{"formula": "Sr3Ti2HfO9", "sg": "P-3m1", "xc": "DFT-HSE06", "calculated band gap [eV]": 3.82}